Calculated properties

| Crystal | Space group | Case | Method | Remark | Result |
|---|---|---|---|---|---|
| strontium titanate | P4mm, #99 | ε_biax = +1.6% in the (001) plane, all other strains zero | rigid-ion Morse (force field) | doubtful | strain energy 6.946 meV atom⁻¹; mean in-plane stress σ∥ (positive = tensile) 5.510 GPa |
| InGa₂Al₂Sb₅ (indium gallium aluminum antimonide) | Imm2, #44 | ε_biax = +2% in the (100) plane, all other strains zero | PBE+D3(BJ) | - | strain energy 8.947 meV atom⁻¹; mean in-plane stress σ∥ (positive = tensile) 2.212 GPa |
| Ca2Cd6SiGe | P4mm | -0.8% uniaxial strain along [001] | MACE-MPA-0 (machine-learned potential) | - | strain energy 0.225 meV atom⁻¹; uniaxial stress (tension positive) -0.363 GPa |
| Sn₃S₂Se₄ | C2/m, #12 | (100)-plane biaxial strain: +0.5% | PBE+D3(BJ) | - | strain energy 0.217 meV atom⁻¹; mean in-plane stress σ∥ (positive = tensile) 0.360 GPa |
| CdZnSeTe | P3m1 | -1.5% biaxial strain in the (10-10) plane | Stillinger-Weber (force field) | - | strain energy 4.033 meV atom⁻¹; mean in-plane stress σ∥ (positive = tensile) -1.565 GPa |
| WMoO₆ (tungsten molybdenum oxide) | P2₁, #4 | uniaxially strained by -2.25% along [010], zero transverse strain | GGA-PBEsol | - | strain energy 2.579 meV atom⁻¹; uniaxial stress (tension positive) -2.695 GPa |
| Al₂GaPAs₂ | Cm, #8 | (001)-plane biaxial strain: -1.5% | SevenNet-0+D3(BJ) (machine-learned potential) | - | strain energy 3.610 meV atom⁻¹; mean in-plane stress σ∥ (positive = tensile) -1.757 GPa |
| corundum-type gallium oxide | - | (0001)-plane biaxial strain: -0.5% | PET-OMAD-S (machine-learned potential) | - | strain energy 0.679 meV atom⁻¹; mean in-plane stress σ∥ (positive = tensile) -2.235 GPa |
| Cu2NF | P-4m2 | +1.2% uniaxial strain along [110] | SevenNet-0 (machine-learned potential) | - | strain energy -0.004 meV atom⁻¹; uniaxial stress (tension positive) -0.034 GPa |
| Y₃ScO₆ (yttrium scandium oxide) | R3, #146 | (101̄0)-plane biaxial strain: +1% | DFT-LDA | - | strain energy 1.921 meV atom⁻¹; mean in-plane stress σ∥ (positive = tensile) 2.334 GPa |
| Ru-Co compound RuCo | C2/m, #12 | ε_[010] = +2.25%, uniaxial | MACE-MPA-0 (machine-learned potential) | - | strain energy 5.725 meV atom⁻¹; uniaxial stress (tension positive) 6.415 GPa |
| CaF2-type nickel disilicide | - | uniaxially strained by -2.25% along [110], zero transverse strain | MACE-MPA-0 (machine-learned potential) | - | strain energy 5.342 meV atom⁻¹; uniaxial stress (tension positive) -5.838 GPa |
| Mo₃WS₂Te₆ | Imm2, #44 | ε_[100] = -1.5%, uniaxial | rev-vdW-DF2 | - | strain energy 2.513 meV atom⁻¹; uniaxial stress (tension positive) -2.241 GPa |
| GeSi₄ | R3̄m, #166 | ε_[11̄00] = +1.5%, uniaxial | GGA-PBE | - | strain energy 2.223 meV atom⁻¹; uniaxial stress (tension positive) 2.249 GPa |
| Cu₂SrB₂O₆ | I4/mcm, #140 | ε_biax = +3% in the (100) plane, all other strains zero | PET-OMat-S+D3(BJ) (machine-learned potential) | not the ground state | strain energy 12.42 meV atom⁻¹; mean in-plane stress σ∥ (positive = tensile) 4.998 GPa |
| MgZnO₂ (magnesium zinc oxide) | R3̄m, #166 | (0001)-plane biaxial strain: -1% | MACE-MPA-0 (machine-learned potential) | - | strain energy 2.093 meV atom⁻¹; mean in-plane stress σ∥ (positive = tensile) -3.454 GPa |
| GeSi₃ | Pm, #6 | (001)-plane biaxial strain: -3% | Tersoff (force field) | - | strain energy 25.00 meV atom⁻¹; mean in-plane stress σ∥ (positive = tensile) -6.682 GPa |
| Na₂TaNbO₆ (sodium tantalum niobium oxide) | Fm3̄m, #225 | ε_[110] = -1%, uniaxial | MACE-MPA-0 (machine-learned potential) | - | strain energy 0.868 meV atom⁻¹; uniaxial stress (tension positive) -2.168 GPa |
| HfTiZr₂O₈ (hafnium titanium zirconium oxide) | P1̄, #2 | (001)-plane biaxial strain: +3% | r²SCAN | - | strain energy 22.35 meV atom⁻¹; mean in-plane stress σ∥ (positive = tensile) 9.700 GPa |
| zinc-blende CdS | F-43m | +1% biaxial strain in the (001) plane | Stillinger-Weber (force field) | - | strain energy 1.814 meV atom⁻¹; mean in-plane stress σ∥ (positive = tensile) 1.155 GPa |
| NaLi2Sc3N3Cl3 | Cm | +1.2% biaxial strain in the (010) plane | r²SCAN+rVV10 | - | strain energy 1.867 meV atom⁻¹; mean in-plane stress σ∥ (positive = tensile) 1.660 GPa |
| Fe-Co-Pt-Ni compound Fe₂CoPt₅Ni₂ | P4mm, #99 | ε_biax = +1% in the (100) plane, all other strains zero | PET-OMat-S (machine-learned potential) | - | strain energy 3.778 meV atom⁻¹; mean in-plane stress σ∥ (positive = tensile) 4.344 GPa |
| Sc₃In₂AlN₆ (scandium indium aluminum nitride) | P3m1, #156 | ε_biax = +1.5% in the (0001) plane, all other strains zero | CHGNet 0.3.0+D3(BJ) (machine-learned potential) | - | strain energy 6.333 meV atom⁻¹; mean in-plane stress σ∥ (positive = tensile) 5.570 GPa |
| HgSiN₂ | P3m1, #156 | (112̄0)-plane biaxial strain: -1.2% | GGA-PBE | - | strain energy 3.071 meV atom⁻¹; mean in-plane stress σ∥ (positive = tensile) -3.288 GPa |
| chalcopyrite GaInP₂ | - | (001)-plane biaxial strain: -3% | PET-OMAD-S (machine-learned potential) | - | strain energy 12.82 meV atom⁻¹; mean in-plane stress σ∥ (positive = tensile) -3.179 GPa |
| Zr₂WMo₃N₆ (zirconium tungsten molybdenum nitride) | P3m1, #156 | ε_biax = +2% in the (112̄0) plane, all other strains zero | PET-OMat-S (machine-learned potential) | - | strain energy 19.63 meV atom⁻¹; mean in-plane stress σ∥ (positive = tensile) 13.87 GPa |
| MgPb2S2Se | Imm2 | +1.5% biaxial strain in the (100) plane | GGA-PBE | - | strain energy 3.244 meV atom⁻¹; mean in-plane stress σ∥ (positive = tensile) 1.446 GPa |
| InGaSe₂ (indium gallium selenide) | - | atomically thin sheet, uniaxial ε = +1.6% along the shortest lattice translation | PET-OMAD-S (machine-learned potential) | - | strain energy 1.226 meV atom⁻¹; σ2D (uniaxial, tensile positive) 0.771 N/m |
| SnCuO₂ (tin copper oxide) | - | atomically thin sheet, uniaxial ε = +0.8% along the shortest lattice translation | GGA-PBEsol | - | strain energy 0.310 meV atom⁻¹; σ2D (uniaxial, tensile positive) 0.476 N/m |
| Pt5InP | P4/mmm | +1.5% biaxial strain in the (001) plane, other dimensions held | MACE-MPA-0 (machine-learned potential) | - | strain energy 9.561 meV atom⁻¹; mean in-plane stress σ∥ (positive = tensile) 6.091 GPa |
| rhenium | P6₃/mmc, #194 | uniaxially strained by +3% along [0001], zero transverse strain | PET-MAD-S 1.6 (machine-learned potential) | - | strain energy 22.02 meV atom⁻¹; uniaxial stress (tension positive) 15.90 GPa |
| Mn-Fe-Ni compound MnFe₂Ni₉ | P3̄m1, #164 | (0001)-plane biaxial strain: +3% | MEAM (force field) | - | strain energy 19.25 meV atom⁻¹; mean in-plane stress σ∥ (positive = tensile) 8.454 GPa |